First-principles data

According to one-shot HSE06 on r2SCAN+rVV10 orbitals and geometries, a substrate-free TiO2 film (tetragonal rutile, P42/mnm) with (001) orientation and 9 layers of cations (pristine surface) (remark: not checked against measurements; these methods wrongly put other TiO2 phases below rutile) has an energy with the rutile-structured bulk (P42/mnm) taken as zero of 435.4 meV per cation.